Simulation summary

| formula | symmetry | case | method | remark | quadrupole coupling eQVzz/h of ⁹⁹Tc [MHz] |
|---|---|---|---|---|---|
| InGaZnO4 | P2/m | Tc on Ga's site, Ga and Zn ordered in rows, charge +3, spin 1/2, about Cs symmetry, nucleus: Tc with 5 O at 1.76 to 2.11 Å, part of the defect and with the most spin | r2SCAN on HSE06 geometries | not checked against measurements | 33.6 |